Simulation summary

| crystal | symmetry | case | theory | mean relative phonon linewidth at room temperature (BTE, machine-learning potential) [%] | MLIP-BTE fraction of phonon thermal conductivity arising from intermode tunneling at room temperature [%] | relative contribution of four-phonon processes to the scattering of heat-carrying modes at room temperature, from the Boltzmann transport equation with a machine-learned potential [%] | phonon mean free path at 50% cumulative lattice thermal conductivity at room temperature (BTE, machine-learning potential) [nm] |
|---|---|---|---|---|---|---|---|
| iron dititanate | Cmcm | temperature: 300 | Boltzmann equation in PET-OMat, on a structure that the potential relaxed and DFT didn't | 5.39 | 15.72 | 8.4 | 23.1 |